DFT results

Within PET-MAD-S 1.6 (machine-learned potential), ordered Mg0.5Zn0.5O in Pmc21 (remark: without LO-TO splitting) is found to have a highest zone-center phonon frequency of 559 cm⁻¹.